First-principles data

G0W0 from r2SCAN (with r2SCAN's spin-orbit coupling added) run on Rb2PdSe2 (Immm) finished: calculated spin-orbit-corrected G0W0 minimum direct gap = 2.64 eV, smallest vertical gap minus band gap by single-shot GW including spin-orbit effects = 0.49 eV
G0W0 from r2SCAN (with r2SCAN's spin-orbit coupling added) run on monoclinic gallium oxide finished: calculated spin-orbit-corrected G0W0 minimum direct gap = 5.02 eV, smallest vertical gap minus band gap by single-shot GW including spin-orbit effects = 0.09 eV
G0W0 from r2SCAN (with r2SCAN's spin-orbit coupling added) run on Tl₂Ag₂GeTe₄ (Fmm2) finished: calculated spin-orbit-corrected G0W0 minimum direct gap = 0.81 eV, smallest vertical gap minus band gap by single-shot GW including spin-orbit effects = 0.20 eV
G0W0 from r2SCAN (with r2SCAN's spin-orbit coupling added) run on AgMg₂AlS₄ (I4̄2m) finished: calculated spin-orbit-corrected G0W0 minimum direct gap = 4.32 eV, smallest vertical gap minus band gap by single-shot GW including spin-orbit effects = 0.23 eV
G0W0 from r2SCAN (with r2SCAN's spin-orbit coupling added) run on MgSn2O5 (Cmcm) finished: calculated spin-orbit-corrected G0W0 minimum direct gap = 4.56 eV, smallest vertical gap minus band gap by single-shot GW including spin-orbit effects = 0.16 eV
G0W0 from r2SCAN (with r2SCAN's spin-orbit coupling added) run on ScSeS (P1̄) finished: calculated spin-orbit-corrected G0W0 minimum direct gap = 2.16 eV, smallest vertical gap minus band gap by single-shot GW including spin-orbit effects = 0.01 eV
G0W0 from r2SCAN (with r2SCAN's spin-orbit coupling added) run on Sb₂Se₂S (Pnma) finished: calculated spin-orbit-corrected G0W0 minimum direct gap = 1.66 eV, smallest vertical gap minus band gap by single-shot GW including spin-orbit effects = 0.09 eV
G0W0 from r2SCAN (with r2SCAN's spin-orbit coupling added) run on barium magnesium orthosilicate (P6₃) finished: calculated spin-orbit-corrected G0W0 minimum direct gap = 7.14 eV, smallest vertical gap minus band gap by single-shot GW including spin-orbit effects = 0.00 eV